With PBEsol ΔSCF on r2SCAN+rVV10 geometries, we obtain for a C atom (bonded to 3 H and C) of intact adsorbed EtSH on bare α-Al2O3(0001) (coverage 0.73 per nm²) (remark: not checked against measurements) a C 1s XPS chemical shift from C bound to 3 H and one C in gas-phase CH3CH2SH of -0.39 eV. With transition-state theory with Eckart tunneling on ωB97M-V//ωB97X-D3(BJ), we obtain for the gas-phase reaction WCl5 + cyclo[NHSiH2NHSiH2] → W(cyclo[NSiH2NHSiH2])Cl4 + HCl (second reactant: a molecular model of a silazane ring of two Si; surface modeled: silicon nitride) (remark: not checked against measurements; a structure keeps a stray imaginary mode; overstated, as the saddle lies below the reactants; strong spin-orbit coupling is left out) a decadic logarithm of the reaction rate constant in cm³ per molecule per second at 100 °C in the high-pressure limit of -13.3, a decadic logarithm of the reaction rate constant in cm³ per molecule per second at 200 °C in the high-pressure limit of -13.7, a decadic logarithm of the reaction rate constant in cm³ per molecule per second at 300 °C in the high-pressure limit of -13.9 and a decadic logarithm of the reaction rate constant in cm³ per molecule per second at 400 °C in the high-pressure limit of -14.0. With PBEsol ΔSCF on r2SCAN+rVV10 geometries, we obtain for a surface Ti atom (bonded to 5 N, and to N of the adsorbate; 0.1 Å below the adsorbate-free surface's top heavy atom; one of 2 alike) beside intact adsorbed SiMe2(NMe2)2 on pristine TiN(100) (coverage 0.86 per nm²) (remark: its lab check passed, but had no case like this; the hole is probably overscreened in this small cell) a XPS chemical shift of Ti 2p3/2 from the substrate component of 0.13 eV. With ωB97M-V//ωB97X-D3(BJ), we obtain for gaseous HfCl4(AsH3) (name: (arsine)tetrachlorohafnium) a contribution of chlorine 3p atomic orbitals to the molecular orbital that loses an electron on vertical ionization of 50 %, a contribution of arsenic 4p atomic orbitals to the molecular orbital that loses an electron on vertical ionization of 33 %, a contribution of arsenic 4s atomic orbitals to the molecular orbital that loses an electron on vertical ionization of 8 %, a contribution of hydrogen 1s atomic orbitals to the molecular orbital that loses an electron on vertical ionization of 7 % and a root-mean-square (RMS) radius of the orbital from which the electron is removed in vertical ionization of 2.5 Å. With DFT-r2SCAN, we obtain for a Cr$_{Hf}$ center in baddeleyite-type hafnium oxide (in its lowest form at each charge) (remark: the supercell may bias an open shell's anisotropy; not checked against measurements) a lowest of the three principal elastic dipole components, charge -1, Fermi level pinned to the VBM (positive = lattice dilation) of -10.0 eV, a middle of the three eigenvalues of the elastic dipole P, charge state q = -1, Fermi level pinned at the VBM, P > 0 for expansion of -2.2 eV and a largest principal value of the elastic dipole tensor in charge state -1 with the Fermi level at the VBM (positive for lattice expansion) of 1.7 eV. With r2SCAN+rVV10, we obtain for the etch step (*Ge)(*GeH)2GeH + HBr(g) → (*Ge)(*GeH)GeHBr + *GeH2 (HBr breaking the Ge-Ge chain bond) on H-covered Ge(110) with one adatom bound to each topmost Ge (1.36 nm² cell) (remark: its k-points omit Γ, so the gap may be too wide) a highest occupied level of the slab relative to the vacuum level before reaction of -4.97 eV and an energy of the lowest unoccupied state of the initial slab, referenced to vacuum of -2.84 eV. Calculations on the step NH$_{3}$* + Cl* → NH$_{2}$* + HCl* on Al$_{3}$Ti(110) with Al termination with harmonic transition-state theory on r2SCAN+rVV10//rev-vdW-DF2 (remark: the same calculation in rev-vdW-DF2 missed its lab check on barriers; a lower minimum lies just before the saddle) yield a common logarithm of the rate constant of the forward reaction in s⁻¹ per site, at 200 °C and unit coverages of -2.6, a common logarithm of the rate constant of the forward reaction in s⁻¹ per site, at 300 °C and unit coverages of -0.1 and a common logarithm of the rate constant of the forward reaction in s⁻¹ per site, at 400 °C and unit coverages of 1.7. With r2SCAN+rVV10, we obtain for an isolated slab with 6 metal-atom layers built from bulk ferroelectric Pca21 HfO$_{2}$ in the (100) orientation (polar axis c, 1×2 cell, bare, doped with 2 Y for Hf and 1 O vacancy per 51 Å² cell, dopants in the outermost cation layer) (remark: not checked against measurements; the doped film is only metastable) an E$_{sol}$ vs. Y$_{2}$O$_{3}$ (bixbyite, consumed) and HfO$_{2}$ (monoclinic, released) of 0.081 eV per Y and a dopant-induced shift in the vacuum-level step ΔE$_{vac}$ (dopant side minus far side) of -1.19 eV. With scalar-relativistic PBE0, we obtain for a pair of neutral La and Ta atoms in vacuum (lowest electronic state found, head-on collision, by centre-of-mass energy) (remark: not checked against measurements) a minimum interatomic separation R$_{min}$ in a collision at 1000 eV of 0.753 Å and a minimum interatomic separation R$_{min}$ in a collision at 3000 eV of 0.557 Å. Calculations on the removal of one surface atom as Ni(g) on Br-covered NiAl(110) at a coverage of 8.7 Br atoms/nm², starting from the clean surface (0.92 nm² cell) with RPBE//r2SCAN+rVV10 (remark: not checked against measurements; an upper bound) yield a removal energy at the easiest site found, with any ligands taken from the surface of 4.66 eV. With RPBE, we obtain for the Lu vacancy on Lu-terminated C15 Al2Lu(100) (ideal cut, lowest-energy termination) (remark: the same calculation in r2SCAN missed its lab check on pure metals' adatoms; a lower path may exist; this ideal face wouldn't be stable in equilibrium) a barrier height for defect migration along the faster of two perpendicular surface axes of 1.95 eV and an E$_{mig}$ along the slower of two orthogonal surface directions of 2.45 eV. With r2SCAN + Landauer transport, we obtain for the fcc rhodium (111) junction with a 15-atomic-plane N-terminated rock-salt TiN(111) liner (listed from the bottom up, matched at 9:7:9 surface cells, strained by up to 1.2%, each crystal's close-packed rows turned from the last one's by 19° then 19°, the two leads twinned) (remark: this method missed its lab check on sharp joins of pure metals; an idealized interface; it has moments that may be an artifact) a specific resistance of 2.49 fΩ m², an average reflection probability R of 84.5 % and a G/A (Landauer) of 0.3393 ×10¹⁵ S/m². Calculations on adsorbed RhCl(PF3)2 on Rh(111) with preadsorbed NH at 3.8 per nm² (cell cross-section 1.57 nm^2) with rev-vdW-DF2 (remark: it may split as it lands) yield a q$_{ads}$ (Bader) of -0.49 e, a ΔΦ (after minus before adsorption) of 0.67 eV and an upper end of the adsorbate's harmonic vibrational spectrum of 826 cm-1. Calculations on the reaction Ga* + F* + Ga(NMe2)3(g) → Ga(NMe2)* + GaF(NMe2)2(g) at a top Ga atom (originally bonded to 3 F and 2 O) on fluorine-passivated β-Ga$_{2}$O$_{3}$(010) with 11.6 fluorine atoms per nm² (1.37 nm² cell) with HSE06-D3(BJ)//r2SCAN+rVV10 (remark: not checked against measurements; the surface is metastable, as it has a lower form) yield a ΔE of ligand uptake of -1.25 eV. Calculations on an In atom (neighbours O at 2.09, 2.10, 2.15, 2.23 and 2.47 Å; nearest metal Ga at 3.27 Å; 4.6 Å from the defect) at an O vacancy (charge +1; the missing O was bonded to 4 Ga; nearest metals Ga at 1.9 Å, Ga at 2.1 Å, Ga at 2.4 Å, Ga at 2.4 Å and Ga at 3.2 Å) in non-crystalline In-Ga oxide of metal composition In:Ga = 1:5 with LAK on r2SCAN geometries (remark: a learned potential made the glass; this form is never the stable one in HSE06) yield a l = 0 component of the spin population in the atom's PAW augmentation sphere of 0.003 electrons, a p component of the local spin magnetization in the PAW sphere of 0.002 electrons and a d contribution to the atomic spin moment inside the PAW sphere of 0.000 electrons. Calculations on an isolated pair of neutral Sn and La atoms (lowest electronic state found, relative to the separate atoms) with scalar-relativistic ωB97M-V (remark: not checked against measurements) yield an interaction energy at a separation of 0.8 Å of 760.8 eV, an interaction energy at a separation of 0.9 Å of 481.9 eV, an interaction energy at a separation of 1 Å of 309.0 eV, an interaction energy at a separation of 1.1 Å of 203.5 eV, an interaction energy at a separation of 1.2 Å of 137.9 eV and an interaction energy at a separation of 1.3 Å of 95.37 eV. With optB88-vdW//rev-vdW-DF2, we obtain for MoO2Cl2 adsorbed on Mo(110) precovered with 7.1 CH3 per nm² (1.12 nm² cell) (remark: the same calculation in rev-vdW-DF2 missed its lab check on clean surfaces; it may split as it lands) a ΔΔE_ads vs. clean surface (positive = weaker binding) of 2.17 eV. With r2SCAN-D4//ωB97X-D3(BJ), we obtain for the dipolar dissociation (DD) channel e⁻ + SiFClI$_{2}$ → I⁻ + [SiFClI]⁺ + e⁻ (gas phase) (remark: not checked against measurements) a thermodynamic threshold (T = 0 K) of 7.91 eV. With DFT-HSE06, we obtain for the C_Si–H complex near the interface between SiO$_{2}$ and the polar faces of 4H-SiC (5.8 Å into the 4H-SiC from interface 1, the Si face, (0001), of 4H-SiC against SiO2) (remark: one site in one model; not checked against measurements) a BE w.r.t. free H atom (positive = bound, E$_{F}$ at 4H-SiC CB edge) of 2.27 eV. With r2SCAN+rVV10, we obtain for F$_{2}$ on 1L h-BN, free-standing (coverage 0.74 per nm², intact) (remark: at best metastable, as a reacted form is lower in r2SCAN+rVV10) an adsorbate net charge from Bader analysis of -0.24 e and a vacuum energy level shift on adsorption of 0.54 eV. With rev-vdW-DF2//r2SCAN+rVV10, we obtain for the reaction [C4H9S]* + Ru(EtCp)2 → EtCp* + [C4H9S]Ru(EtCp) (Ru(EtCp)2 = bis(ethylcyclopentadienyl)ruthenium) at a full inhibitor layer of butanethiol (bound by BuSH + OH* → C4H9S* + H2O; 3.1 per nm²) on amorphous Ta2O5 with 4.7 OH per nm² (1.27 nm² cell) (remark: not checked against measurements; from a constrained structure, not a true saddle; one patch of a glass that a learned potential made; the slab has a lower form) a ΔE‡ relative to the separated reactants of 2.24 eV and an activation barrier from the adsorbed state of 2.95 eV. With ωB97X-D3(BJ), we obtain for the metathesis reaction Al(CH$_{3}$)$_{2}$Cl + BH$_{3}$ → AlH(CH$_{3}$)Cl + BH$_{2}$CH$_{3}$ in the gas phase a distance between the Al and C atoms of the reacting bond in the first reactant of 1.94 Å, a first-reactant Mayer bond order for the Al–C bond that undergoes reaction of 1.10, a Hirshfeld charge q_Al in reactant 1 of 0.58 e, a B–H interatomic distance for the bond undergoing reaction in the second reactant of 1.20 Å, a Mayer bond index for the B-H bond that reacts in the second reactant of 0.98 and a Hirshfeld charge of the boron atom in the second reactant of 0.18 e. Calculations on the electron-attachment-induced fragmentation of vapor-phase HfCl$_{3}$(O$_{2}$CH) into HfCl$_{2}$(O$_{2}$CH)⁻ and neutral Cl with ωB97M-V//ωB97X-D3(BJ) (remark: not checked against measurements) yield a thermodynamic threshold (T = 0 K) of 3.99 eV. Calculations on bis(ethylcyclopentadienyl)ruthenium adsorbed on a full inhibitor layer of 1,2,4-triazole (bound by triazole + NH2* → C2H2N3* + NH3; 3.4 per nm²) on amorphous Si3N4 with 4.3 NH2 and 4.3 NH per nm² (1.16 nm² cell, gas at 10 Pa) with transition-state theory on optB88-vdW//r2SCAN+rVV10 (remark: not checked against measurements; one patch of a glass that a learned potential made; the slab has a lower form; with estimated vibrations) yield a log10 θ$_{mol}$,eq (fractional, non-reactive) at 250 °C of -4.7. Calculations on gaseous MoO3⁺ (doublet, cation of: molybdenum trioxide) with ωB97X-D3(BJ) yield a harmonic vibrational frequency of mode 1 of 6 (ascending order) of 222 cm-1, a harmonic vibrational frequency of mode 2 of 6 (ascending order) of 231 cm-1, a harmonic vibrational frequency of mode 3 of 6 (ascending order) of 381 cm-1, a harmonic vibrational frequency of mode 4 of 6 (ascending order) of 726 cm-1, a harmonic vibrational frequency of mode 5 of 6 (ascending order) of 1070 cm-1 and a harmonic vibrational frequency of mode 6 of 6 (ascending order) of 1131 cm-1. Calculations on the band of the scissor of SiH2 bonded to Cl and Si (one mode per cell) at the reacting site before the step SiH2Cl* → SiH* + HCl(g) (at two bonded surface atoms (Si-SiH2Cl and Si-H)) on otherwise hydrogen-covered silicon (110) face (1.3 nm² cell) with DFT-PBEsol yield a harmonic frequency ω of 866 cm-1. Calculations on the reaction O-H* + (O)2Ti(OiPr)2* → (O)3Ti(OiPr)* + iPrOH (later ligand exchange; following O-H* + Ti(OiPr)4 → O-Ti(OiPr)3* + iPrOH and then O-H* + O-Ti(OiPr)3* → (O)2Ti(OiPr)2* + iPrOH; the grafted Ti is bonded to two O of the surface) on anatase TiO$_{2}$(001) with a terminal hydroxyl coverage of 4.7 OH/nm² (1.28 nm² cell) with r2SCAN+rVV10 (remark: not checked against measurements) yield a reaction energy to the separated products at the best site found of 0.97 eV. With harmonic transition-state theory on r2SCAN+rVV10//rev-vdW-DF2, we obtain for the reaction C2* → 2 C* on Ni-terminated δ-Ni2Si(100) (axes b < a < c) (remark: the same calculation in rev-vdW-DF2 missed its lab check on barriers; the surface itself rearranges) a log10 of the forward rate constant in s⁻¹ at 200 °C of -11.1, a log10 of the forward rate constant in s⁻¹ at 300 °C of -6.9, a log10 of the forward rate constant in s⁻¹ at 400 °C of -3.9 and a lg(k$_{rev}$/s⁻¹) at 300 °C, site-normalised, unit coverages of 1.6. With ωB97M-V//ωB97X-D3(BJ), we obtain for the gas-phase dissociative electron attachment e⁻ + SnCl4(NCMe) → SnCl3(NCMe) + Cl⁻ (NCMe: acetonitrile) (remark: not checked against measurements) a thermodynamic threshold (T = 0 K) of -0.12 eV. With HSE06 on r2SCAN geometries, we obtain for a Zn atom (bonded to 4 O; 3.26 Å from the defect) at interstitial H (charge -1; as a hydroxyl; nearest metals Zn at 2.4 Å, Zn at 2.5 Å, In at 2.7 Å, Zn at 2.9 Å and Zn at 3.3 Å) in amorphous indium gallium zinc oxide with an atomic ratio of In:Ga:Zn = 5:1:6 (remark: such values missed their lab check; a learned potential made the glass; it may ionize in a larger cell; metals trap two of the electrons, and in HSE06 such forms are almost never as stable as charge +1) an electric quadrupole interaction constant C_Q(⁶⁷Zn) of -24.2 MHz. With r2SCAN+rVV10, we obtain for polar orthorhombic (Pca21) Hf0.5Zr0.5O2 with Al on 6.25% of the cation sites, Sc on 6.25% of the cation sites and compensating vacancies on 3.12% of the O sites (stress-free, one quasi-random Hf14Zr14Al2Sc2O62 cell, single domain, axis 1 the long one and 3 along the polarization as counted from fluorite) (remark: not checked against measurements; a more distorted form of the stress-free polar phase is lower; uncertain, as one strain is very soft) a d$_{33}$ of -5.2 pm/V, a d$_{31}$ of -5.6 pm/V, a d$_{32}$ of -2.5 pm/V, a d$_{15}$ of -10.2 pm/V and a d$_{24}$ of 16.3 pm/V. With r2SCAN-D4/SMD//B3LYP-D4, we obtain for Si-N bond breaking by F⁻(aq) in SiCN modeled as a Si(CH$_{3}$)(NH$_{2}$)$_{2}$-NHSiH$_{3}$ cluster (3 further explicit waters, etchant at 1 mol/L, associative path) (remark: this method missed its lab check; ωB97M-V's Si-N barriers are far below those from measured etch rates) an overall free-energy barrier ΔG‡ (25 °C, largest climb from the reactants or any earlier minimum) of 73.4 kJ mol⁻¹ and a log10(k$_{Eyring}$/s⁻¹) per bond at 25 °C with 1 mol/L etchant of -0.1.